Computed values

Calculations on thermal ALD of Al₃Sc on Al/Sc-terminated Al₃Sc(111) using ScBr₃ and then Al(CH₃)₃ (doses: 10 Pa for 2 s then 100 Pa for 10 s, with 5 s purges) with a mean-field microkinetic model on RPBE//rev-vdW-DF2 (worse than guessing on published processes) (remark: this model missed its lab check; saturation is unsure, as dense layers rebuild the surface; the cycles deposit an excess of the co-reactant's metal, with solid C favoured) yield a net growth per cycle of scandium at a deposition temperature of 400 °C of 0.0061 atoms/nm².
With a mean-field microkinetic model on rev-vdW-DF2 (worse than guessing on published processes), we obtain for thermal ALD of ScSi on Sc/Si-terminated ScSi(010) (axes c < a < b) from Sc(MeCp)3, then Si2H6 (doses: 10 Pa for 2 s then 100 Pa for 10 s, with 5 s purges) (remark: this model missed its lab check; the model has no silicide that is richer in Si; growth from the precursor alone may be false; the precursor already loosens a ligand as it lands; the model has no sink for the precursor's carbon, so any that stays limits growth; no growth of ScSi, with solid SiC favoured; that may be false, as this functional puts deposition too far uphill; not yet steady) a net growth per cycle of scandium at a deposition temperature of 400 °C of 0.022 atoms/nm².